Simulation summary

Compound	System	Functional	Remark	Result
polar orthorhombic (Pca21) HfO2 with Ti on 12.5% of the cation sites	(001) film at +2% biaxial strain, one quasi-random Hf28Ti4O64 cell, single domain, axis 1 the long one and 3 along the polarization as counted from fluorite	r2SCAN+rVV10	not checked against measurements	piezoelectric coefficient e33 -3.13 C m⁻²; piezoelectric coefficient e31 -5.89 C m⁻²; piezoelectric coefficient e32 -3.28 C m⁻²; piezoelectric coefficient e15 -0.87 C m⁻²; piezoelectric coefficient e24 0.30 C m⁻²
Zn0.67Mg0.33O (wurtzite), Be content 16.7% of cation sites	zero external stress, random alloy modelled by one Zn24Mg16Be8O48 SQS, no domain walls	r2SCAN+rVV10	not checked against measurements	piezoelectric coefficient e33 1.44 C m⁻²; piezoelectric coefficient e31 -0.64 C m⁻²; piezoelectric coefficient e15 -0.44 C m⁻²; substrate-clamped piezoelectric coefficient (e31,f) -1.40 C m⁻²
Ti-doped polar orthorhombic HfO2 (Pca2₁) with Ti on 6.25% of cation sites	(001)-oriented film, ε = +1% (biaxial), one Hf30Ti2O64 special quasirandom structure, monodomain, x1 along the long cell axis, x3 along P referenced to fluorite	r2SCAN+rVV10	not checked against measurements	piezoelectric coefficient e33 -2.07 C m⁻²; piezoelectric coefficient e31 -3.20 C m⁻²; piezoelectric coefficient e32 -2.11 C m⁻²; piezoelectric coefficient e15 -0.60 C m⁻²; piezoelectric coefficient e24 0.48 C m⁻²
HfO2:Sr (Pca2₁, 6.25% cation-site substitution, 3.12% of O sites vacant for charge balance)	(111)-oriented film, ε = -2% (biaxial), one Hf30Sr2O62 special quasirandom structure, monodomain, x1 along the long cell axis, x3 along P referenced to fluorite	r2SCAN+rVV10	not checked against measurements	piezoelectric coefficient e33 -1.83 C m⁻²; piezoelectric coefficient e31 -0.83 C m⁻²; piezoelectric coefficient e32 -1.90 C m⁻²; piezoelectric coefficient e15 -0.16 C m⁻²; piezoelectric coefficient e24 0.54 C m⁻²
AlN (wurtzite), Lu content 33.3% of cation sites	(0001) film, +2% biaxial strain, one Al32Lu16N48 SQS, single-domain	LDA	not checked against measurements	piezoelectric coefficient e33 2.96 C m⁻²; piezoelectric coefficient e31 -0.77 C m⁻²; piezoelectric coefficient e15 -0.19 C m⁻²; substrate-clamped piezoelectric coefficient (e31,f) -2.83 C m⁻²
HfO2:Ca (Pca2₁, 3.12% cation-site substitution, 1.56% of O sites vacant for charge balance)	(001)-oriented film, ε = +3% (biaxial), one Hf31CaO63 special quasirandom structure, monodomain, x1 along the long cell axis, x3 along P referenced to fluorite	LDA	not checked against measurements	piezoelectric coefficient e33 -2.29 C m⁻²; piezoelectric coefficient e31 -3.02 C m⁻²; piezoelectric coefficient e32 -1.95 C m⁻²; piezoelectric coefficient e15 -0.63 C m⁻²; piezoelectric coefficient e24 0.37 C m⁻²
O-doped wurtzite Al0.75Sc0.25N with O on 6.25% of anion sites and charge-compensating vacancies on 2.08% of cation sites	(0001) film, 0% biaxial strain, one Al35Sc12N45O3 SQS, single-domain	LDA	not checked against measurements	piezoelectric coefficient e33 2.26 C m⁻²; piezoelectric coefficient e31 -0.72 C m⁻²; piezoelectric coefficient e15 -0.29 C m⁻²; substrate-clamped piezoelectric coefficient (e31,f) -1.94 C m⁻²
ZrO2:Ba (Pca2₁, 6.25% cation-site substitution, 3.12% of O sites vacant for charge balance)	(111)-oriented film, ε = 0% (biaxial), one Zr30Ba2O62 special quasirandom structure, monodomain, x1 along the long cell axis, x3 along P referenced to fluorite	LDA	not checked against measurements	piezoelectric coefficient e33 -1.99 C m⁻²; piezoelectric coefficient e31 -1.13 C m⁻²; piezoelectric coefficient e32 -2.18 C m⁻²; piezoelectric coefficient e15 -0.20 C m⁻²; piezoelectric coefficient e24 0.56 C m⁻²
polar orthorhombic (Pca21) ZrO2	film orientation (001), biaxial strain -3%, domain state: single, tensor axes: 1 = long axis, 3 = P direction from the fluorite reference	LDA	not checked against measurements; functionals disagree widely	piezoelectric coefficient e33 -0.85 C m⁻²
polar orthorhombic (Pca21) Hf0.5Zr0.5O2 with La on 6.25% of the cation sites, Al on 6.25% of the cation sites and compensating vacancies on 3.12% of the O sites	stress-free, one quasi-random Hf14Zr14La2Al2O62 cell, single domain, axis 1 the long one and 3 along the polarization as counted from fluorite	GGA-PBEsol	not checked against measurements; the polar phase is strongly distorted	piezoelectric coefficient e33 -1.55 C m⁻²; piezoelectric coefficient e31 -0.31 C m⁻²; piezoelectric coefficient e32 -1.83 C m⁻²; piezoelectric coefficient e15 -0.08 C m⁻²; piezoelectric coefficient e24 0.88 C m⁻²
ZnO (wurtzite), Mg content 33.3% of cation sites	(0001) film, +3% biaxial strain, one Zn32Mg16O48 SQS, single-domain	LDA	not checked against measurements	piezoelectric coefficient e33 2.21 C m⁻²; piezoelectric coefficient e31 -0.56 C m⁻²; piezoelectric coefficient e15 -0.37 C m⁻²; substrate-clamped piezoelectric coefficient (e31,f) -2.52 C m⁻²
ZrO2:Fe (Pca2₁, 12.5% cation-site substitution, 3.12% of O sites vacant for charge balance)	mechanically free, single Zr28Fe4O62 SQS, monodomain, long axis as 1, polarization as 3, sign of P taken from the fluorite reference	HSE	not checked against measurements; the polar phase is strongly distorted	piezoelectric coefficient e33 -1.33 C m⁻²; piezoelectric coefficient e31 -1.59 C m⁻²; piezoelectric coefficient e32 -1.75 C m⁻²; piezoelectric coefficient e15 -0.17 C m⁻²; piezoelectric coefficient e24 0.57 C m⁻²
ZrO2:(Mg,Ta) in the polar Pca2₁ phase, on 3.12% and 6.25% of cation sites respectively	mechanically free, single Zr29Ta2MgO64 SQS, monodomain, long axis as 1, polarization as 3, sign of P taken from the fluorite reference	HSE	not checked against measurements	piezoelectric coefficient e33 -1.46 C m⁻²; piezoelectric coefficient e31 -2.28 C m⁻²; piezoelectric coefficient e32 -1.83 C m⁻²; piezoelectric coefficient e15 -0.36 C m⁻²; piezoelectric coefficient e24 0.64 C m⁻²
wurtzite GaN alloyed with Zn and Ti at 16.7% and 16.7% of the cation sites, respectively	(0001) film, 0% biaxial strain, one Ga32Zn8Ti8N48 SQS, single-domain	r²SCAN	not checked against measurements	piezoelectric coefficient e33 0.89 C m⁻²; piezoelectric coefficient e31 -0.38 C m⁻²; piezoelectric coefficient e15 -0.20 C m⁻²; substrate-clamped piezoelectric coefficient (e31,f) -0.69 C m⁻²
Ti-doped polar orthorhombic Hf0.5Zr0.5O2 (Pca2₁) with Ti on 6.25% of cation sites	(001)-oriented film, ε = -1% (biaxial), one Hf15Zr15Ti2O64 special quasirandom structure, monodomain, x1 along the long cell axis, x3 along P referenced to fluorite	r²SCAN	not checked against measurements	piezoelectric coefficient e33 -1.29 C m⁻²; piezoelectric coefficient e31 -2.15 C m⁻²; piezoelectric coefficient e32 -1.99 C m⁻²; piezoelectric coefficient e15 -0.35 C m⁻²; piezoelectric coefficient e24 0.76 C m⁻²
polar orthorhombic (Pca21) HfO2 with Sr on 3.12% of the cation sites and compensating vacancies on 1.56% of the O sites	(111) film at +3% biaxial strain, one quasi-random Hf31SrO63 cell, single domain, axis 1 the long one and 3 along the polarization as counted from fluorite	GGA-PBEsol	not checked against measurements; functionals disagree widely	piezoelectric coefficient e33 -1.72 C m⁻²